Computed values

At the DFT (r2SCAN) level, a defect pair of a P dopant on a Si site and the O interstitial in 4H-silicon carbide (4H structure, charge state -1, at the silicon site coordinated by 4 carbon atoms at 1.88 to 1.89 Å) (remark: such values missed their lab check) shows an initial-state C 1s core-level binding energy shift relative to the pristine crystal, averaged over 2 atoms at 1.9 Å from the defect center (lower value of 2 inequivalent site types at that distance) of -0.17 eV, an initial-state C 1s core-level shift (CLS, binding-energy scale) from pristine bulk for one atom in the shell 1.9 Å from the defect center, higher in value of the shell's 2 site classes of -0.13 eV, an initial-state Si 2p core-level shift (CLS) in binding energy vs. pristine bulk, mean over 3 atoms 2.3 Å from the defect centre of -0.26 eV, a C 1s initial-state CLS (binding-energy scale, perfect-crystal reference) of one atom at a distance of 2.8 Å from the defect centre of 0.11 eV, an initial-state C 1s core-level shift (CLS) in binding energy vs. pristine bulk, mean over 3 atoms 2.9 Å from the defect centre of -0.98 eV and an initial-state Si 2p core-level shift (CLS) in binding energy vs. pristine bulk, mean over 4 atoms 3.3 Å from the defect centre of -0.36 eV.